Calculated properties

| Formula | Space group | System | Functional | Result |
|---|---|---|---|---|
| Sc2IrAl | Fm-3m | Ta substituting for Sc, 1 in 16 | rVV10 | DOS within ~0.4 eV of EF 0.517 states/eV per atom |
| CrV2WN4 | P-6m2 | O substituting for N (next to 3 V and 3 W), 1 in 16 | rMS-RPBEl | DOS within ~0.4 eV of EF 0.566 states/eV per atom |
| Mg₂Sc₃Cu | P4/mmm | substitutional Pb on the Mg site, 1 of 8 replaced | HSE12 | DOS within ~0.4 eV of EF 0.461 states/eV per atom |
| Ta₂NbN₃ | Amm2 | substitutional O on the N site (next to 6 Ta), x_O = 6.67% | DFT-LDA | DOS within ~0.4 eV of EF 0.101 states/eV per atom |
| Mg₂RhCoSb₂ | Ibam | - | GGA-PBEsol | DOS within ~0.4 eV of EF 0.569 states/eV per atom; spin polarisation in the vicinity of the Fermi level -2.06 %; highest spin magnetic moment among all atomic sites 0.830 Bohr magnetons |
| Fe₂Pt₂PdNi₃ | P4mm | neutral Fe monovacancy (next to 4 Ni, 4 Pd and 4 Pt), 32-atom simulation cell | r²SCAN | DOS within ~0.4 eV of EF 0.636 states/eV per atom; spin polarisation in the vicinity of the Fermi level -48.11 %; net spin magnetisation per cell 35.9 Bohr magnetons; highest spin magnetic moment among all atomic sites 3.368 Bohr magnetons |
| Cr₄Al₅ | I4/mmm | - | DFT-LDA | DOS within ~0.4 eV of EF 1.088 states/eV per atom; spin polarisation in the vicinity of the Fermi level -3.00 %; highest spin magnetic moment among all atomic sites 0.348 Bohr magnetons |
| Hf₂Ta₄NbC₇ | I4mm | substitutional B on the C site (site 7 of 7), x_B = 14.3% | HSE | DOS within ~0.4 eV of EF 0.234 states/eV per atom |
| Y3RhPd2In2Sn | Cm | neutral Rh-on-Pd antisite, 27-atom cell | HSE | DOS within ~0.4 eV of EF 0.524 states/eV per atom |
| MgLaAg₂ | P6₃/mmc | substitutional In on the Ag site, 1 of 16 replaced | WC | DOS within ~0.4 eV of EF 0.697 states/eV per atom |
| Y2Pd4Ga3Ge | P-4m2 | neutral Pd vacancy (site 2 of 3), 30-atom cell | HSEsol | DOS within ~0.4 eV of EF 0.395 states/eV per atom |
| PtAgF₆ | P3̄1c | neutral Ag monovacancy, 48-atom simulation cell | HSE | DOS within ~0.4 eV of EF 0.451 states/eV per atom |
| Cu3AsSe4 | Pmn21 | neutral Se interstitial, 32-atom cell | HSE | DOS within ~0.4 eV of EF 0.225 states/eV per atom |
| Sr2Rh4NiSb3 | C222 | Ag substituting for Rh (site 2 of 3), 1 in 12 | GGA-PBEsol | DOS within ~0.4 eV of EF 0.806 states/eV per atom; spin polarisation in the vicinity of the Fermi level -8.49 %; net spin magnetisation per cell 2.292 Bohr magnetons; highest spin magnetic moment among all atomic sites 0.516 Bohr magnetons |
| Hf₃AuGa₃ | C2/m | - | r²SCAN | DOS within ~0.4 eV of EF 0.494 states/eV per atom |
| ZrRh2Cu | Fm-3m | neutral Cu vacancy, 32-atom cell | optB86b-vdW | DOS within ~0.4 eV of EF 0.676 states/eV per atom |